Calculated properties

* Ga2BP3 (P3m1, No. 156): PBEsol V/N 17.2 A^3/atom